Q: What does DFT-PBEsol give for FeSi-type RuSi [P213]?
A: The bulk modulus B_0 is 231 GPa.